First-principles data

Compound & Symmetry & Case & Theory & Remark & Result \\
\hline
Rb2NbO3F & I4mm & - & DFT (r2SCAN) & - & orientationally averaged effective hole mass (harmonic average) 1.659 mₑ \\
SrGaSiH & P3m1 & -2.4% biaxial strain in the (10-10) plane & MS2 & doubtful & orientationally averaged effective hole mass (harmonic average) 0.595 mₑ \\
bismuth selenide iodide (BiSeI) & P2_1/m & -0.5% biaxial strain in the (100) plane & r2SCAN+D3(BJ) & - & orientationally averaged effective hole mass (harmonic average) 2.250 mₑ; elastic strain energy 0.241 meV/atom; half-trace of the in-plane stress tensor (compression negative) -0.204 GPa \\
MgCdC2N4 & R-3m & on the lattice of MgZnC2N4 & WC & - & orientationally averaged effective hole mass (harmonic average) 1.065 mₑ \\
B5AlN4As2 & R3 & - & SCAN & - & orientationally averaged effective hole mass (harmonic average) 0.451 mₑ \\
CFN & Imm2 & - & rev-vdW-DF2 & doubtful & orientationally averaged effective hole mass (harmonic average) 3.881 mₑ \\
Cs2Hg2Br2I3Cl & Pm & - & DFT (PBEsol) & doubtful & orientationally averaged effective hole mass (harmonic average) 1.977 mₑ \\
Pb2MgZn3S6 & Pm & - & GLLB-SC & - & orientationally averaged effective hole mass (harmonic average) 0.720 mₑ \\
C22H14N2 & P21/c & at 4 GPa & non-SCC DFTB+LJ (tight binding) & doubtful & orientationally averaged effective hole mass (harmonic average) 8.589 mₑ \\
LaBiCu2O4 & P-3m1 & on the lattice of LaYCu2O4 & GAM & - & orientationally averaged effective hole mass (harmonic average) 2.228 mₑ; polycrystalline shear modulus in the Voigt-Reuss-Hill approximation 19.53 GPa; VRH Young's modulus 55.49 GPa; elastic tensor component C11 157.5 GPa; elastic tensor component C12 79.20 GPa \\
AtBr2F & Cmc21 & - & r2SCAN+D3(BJ) & - & orientationally averaged effective hole mass (harmonic average) 1.702 mₑ \\
MnAt2 & C2/m & - & rVV10 & - & orientationally averaged effective hole mass (harmonic average) 0.520 mₑ; highest spin moment of any atom 4.483 μ_B \\
ordered Ge0.75Si0.25 & C2/m & +1% uniaxial strain along [100] & DFT (PBEsol) & doubtful: the gap is so narrow that the bands may be inverted & orientationally averaged effective hole mass (harmonic average) 0.079 mₑ \\
Ba2TlNbO6 & R-3 & - & DFT (PBEsol) & doubtful & orientationally averaged effective hole mass (harmonic average) 0.775 mₑ \\
GaAl5P4Sb2 & Cm & on the lattice of GaAl5P4As2 & DFT (r2SCAN) & - & orientationally averaged effective hole mass (harmonic average) 0.339 mₑ \\
K2NiF4-type Ca2SiO4 & I4/mmm & at 16 GPa & GLLB-SC & - & orientationally averaged effective hole mass (harmonic average) 1.246 mₑ \\
Cu2B2SSe3 & C2 & C2 order with 42% unlike pairs & DFT (r2SCAN) & - & orientationally averaged effective hole mass (harmonic average) 0.469 mₑ; energy difference ΔE with respect to the C2 arrangement having 50% dissimilar-atom pairs 6.522 meV/atom \\
Mg4CdHgS6 & P1 & on the lattice of Mg4CdHgSe6 & DFT (PBEsol) & doubtful & orientationally averaged effective hole mass (harmonic average) 0.528 mₑ \\
Ga2ScB2N5 & R3m & - & DFT (PBEsol) & - & orientationally averaged effective hole mass (harmonic average) 0.699 mₑ; median photon energy hν for optical transitions 7.479 eV \\
OsTlBr6 & R-3m & - & DFT (PBEsol) & - & orientationally averaged effective hole mass (harmonic average) 1.179 mₑ; highest spin moment of any atom 1.606 μ_B \\
LiGeNO & Pmmn & - & DFT (r2SCAN) & doubtful & orientationally averaged effective hole mass (harmonic average) 0.762 mₑ \\
ordered Sc0.8In0.2N & I4/m & - & DFT (r2SCAN) & - & orientationally averaged effective hole mass (harmonic average) 0.452 mₑ \\
MgZnPbCrO6 & R3 & - & PBEsol+SOC & - & orientationally averaged effective hole mass (harmonic average) 1.235 mₑ \\
ordered Hf0.5Ti0.5O2 & Pm & on the lattice of HfZrO4 & DFT (r2SCAN) & doubtful & orientationally averaged effective hole mass (harmonic average) 1.285 mₑ \\